First-principles data

crystal, space group, theory, ΔE_mix vs. Fm3̄m Sr and Fm3̄m Ba [meV atom⁻¹], ν_VRH
ordered Ba₀.₈₇₅Sr₀.₁₂₅, Fm3̄m, PET-OMAD-S (machine-learned potential), 3.662, 0.217